Simulation summary

- an O vacancy near the interface of Al2O3 on In-terminated InP(001), 0.1 Å into the amorphous Al2O3 from interface 1, the upper cation-terminated (001) face of InP against Al2O3, at a site bonded to 1 Al + 2 In: TASK (remark: one site in one model; a metastable level in HSE06; includes a wider rearrangement of the stack; not converged with the cell's size; a lower structure may be missing; the same calculation in HSE06 missed its lab check) transition level above valence band of InP (+2/+1) 0.25 eV
- amorphous mixed oxide of indium, gallium and zinc in the atomic proportions 1:1:4, Ga atom (bonded to 4 O; 3.60 Å from the defect) at an O vacancy holding one H (charge +1; as H on metal; the missing O was bonded to 2 In and 2 Zn; nearest metals In at 1.9 Å, Zn at 2.0 Å, Zn at 2.2 Å, In at 3.0 Å and Ga at 3.0 Å): DFT-r2SCAN (remark: not checked against measurements; a learned potential made the glass; without the cell's charged background, about 0.2 eV higher per unit of positive charge; with the core hole its sign may differ) initial-state Ga 1s binding-energy shift (relative to its element's mean in the defect-free film) 0.14 eV, initial-state Ga 1s binding-energy shift (relative to the same atom without the defect) -0.04 eV
- amorphous SiO2 with one OH group to six Si (modelled as Si36O75H6), reaction Si-O + CH3OH → Si-OCH3 + H-O of one molecule with one Si-O bond, at one 1.61 Å bond picked as typical, with the attacked Si bonded to 4 O, and the leaving O to 2 Si at an angle of 156° to the bond: rev-vdW-DF2 on r2SCAN+rVV10 geometries (remark: not checked against measurements; the glass is a bond-switching model) energy of the molecule beside the bond before it reacts (relative to the free gas and the empty glass) -0.38 eV
- Si vacancy with 3 added H atoms near the Si₄O₅N₂/Si(001) interface, 3.4 Å deep in Si, measured from interface 1: DFT-r2SCAN (remark: one site in one model; this method missed its lab check) Si-H bond length (charge state 0) 1.479 Å, harmonic Si-H stretch wavenumber (charge state 0) 2239 cm-1, anharmonic Si-H stretch wavenumber (charge state 0) 2164 cm-1, harmonic Si-D stretch wavenumber (charge state 0) 1611 cm-1, anharmonic Si-D stretch wavenumber (charge state 0) 1572 cm-1
- WN (Pm-3m, no. 221), interstitial vanadium diffusion: optB86b-vdW on r2SCAN geometries magnetic moment of V (in the lowest state) 0 μB
- amorphous SiO₂ surface with a coverage of 4.1 OH/nm², etch step (*O)2SiF2 + H2O(g) + H2O(g) → (*O)SiF2(OH) + *OH + H2O(g) (H2O breaking the Si-O back bond, with a second H2O as the proton's relay; once the site has reacted with 1 HF), Si site with initial bond lengths Si-F 1.57, 1.58 Å and Si-O 1.60, 1.61 Å, breaking the 1.61 Å bond, 1.45 nm² cell: RPBE//r2SCAN+rVV10 (remark: not checked against measurements; one patch of a glass that a learned potential made; one site of one small amorphous model; the surface is metastable, as it has a lower form) co-adsorption energy of both molecules before reaction (negative if bound) -0.53 eV
- single Au adatom on a free-standing pristine 1T-PtSe₂ monolayer: rev-vdW-DF2 on r2SCAN+rVV10 geometries (remark: not checked against measurements; may not be converged) barrier to pass through the sheet from where it lands 1.76 eV
- F-43m InAs host with mercury incorporated at 1.56% of the indium lattice positions (2.8×10²⁰ cm⁻³), regular array of uncharged dopant atoms, r2SCAN+rVV10-optimized cell of the undoped host, spin-orbit effects omitted: TASK on r2SCAN geometries (remark: the same calculation in HSE06 missed its lab check) theoretical change in the band gap (undoped host with as many holes in jellium) 0.006 eV, rise of the absorption edge (undoped host with as many holes in jellium) 0.251 eV, optical effective mass (undoped host with as many holes in jellium) 0.452 m_e, unscreened plasma energy (undoped host with as many holes in jellium) 0.920 eV
- V_O near the a-Al₂O₃/β-Ga₂O₃(-201) interface, within a-Al₂O₃, 1.1 Å beyond interface 1, first shell of 3 Al: TASK (remark: one site in one model; not converged with the cell's size; a lower structure may be missing; the same calculation in HSE06 missed its lab check) transition level above valence band of β-Ga2O3 (+2/0) 3.05 eV
- substitutional P on Mo sites at the (103)[010] symmetric tilt grain boundary of C11b-MoSi₂, A = 0.99 nm² per solute: DFT-PBEsol (remark: not checked against measurements) segregation energy from a substitutional site in bulk MoSi2 (negative if bound) (most stable site) -1.33 eV
- amorphous Ga₂O₃, O atom (bonded to 3 Ga; 3.00 Å from the defect) at an O vacancy (charge 0; the missing O was bonded to 3 Ga; nearest metals Ga at 1.4 Å, Ga at 1.6 Å, Ga at 2.3 Å, Ga at 3.1 Å and Ga at 3.6 Å): HSE06 on r2SCAN geometries (remark: such values missed their lab check; a learned potential made the glass) quadrupole coupling C_Q of ¹⁷O 5.10 MHz
- β-phase Si₃N₄(0001) with F and NH densities of 6.0 and 6.0 per nm², O atom (bonded to C and Al; accepting an H bond from N) of intact adsorbed AlMe2(OiPr), adsorbed at an areal density of 0.67/nm²: r2SCAN+rVV10 (remark: at best metastable, as a reacted form is lower) bond length O-C 1.42 Å, bond length O-Al 1.74 Å, hydrogen-bond length from H to its acceptor (accepted from N) 1.91 Å, height above the adsorbate-free surface's top heavy atom 1.5 Å
- Re (P6₃/mmc, no. 194), free-standing (0001) slab, 0.22 nm thick,, 1 monolayer, 300 K, transport along [11-20]: DFT-r2SCAN (remark: not checked against measurements; the relaxation wasn't fully converged; magnetic here, unlike the bulk, perhaps spuriously) ballistic conductance per width (Fermi level shifted by -0.2 eV) 8.98 G₀/nm, ballistic conductance per width (Fermi level shifted by -0.1 eV) 9.08 G₀/nm, ballistic conductance per width (Fermi level shifted by +0.1 eV) 9.26 G₀/nm, ballistic conductance per width (Fermi level shifted by +0.2 eV) 9.33 G₀/nm
- Si vacancy near the interface of HfO₂/SiO₂ on Si₀.₇₅Ge₀.₂₅(001) pseudomorphically strained to Si, 4.5 Å into the Si0.75Ge0.25 from interface 4, the lower (001) face of Si0.75Ge0.25 against SiO2, at a site bonded to 1 Ge + 3 Si, Fermi level at the VBM of Si0.75Ge0.25, against Si: HISS (remark: one site in one model; includes a wider rearrangement of the stack; not converged with the cell's size; not checked against measurements) formation energy (charge +2) 4.08 eV, formation energy (charge +1) 3.78 eV, formation energy (charge -1) 4.51 eV, formation energy (charge -2) 5.57 eV
- zinc-blende Ge₀.₅Si₀.₅, substitutional W on the Ge site (WGe), ordered model, q = -2, without phonon-carrier scattering: r2SCAN + T-matrix and Boltzmann transport (remark: this method missed its lab check on dopants that give free carriers; the real, disordered material conducts heat much less well) threshold defect concentration (lowering the lattice thermal conductivity at 300 K by 10%) 2e+18 cm⁻³, threshold defect concentration (lowering the lattice thermal conductivity at 300 K by 50%) 3.5e+19 cm⁻³
- single interstitial Zn atom in a-Zr₂Al₂O₇, charge state +2, averaged over cells: r2SCAN+rVV10 on r2SCAN geometries (remark: not checked against measurements; a learned potential made the glass; a lower path may be missing) barrier to migrate 10 Å from its lowest site 2.39 eV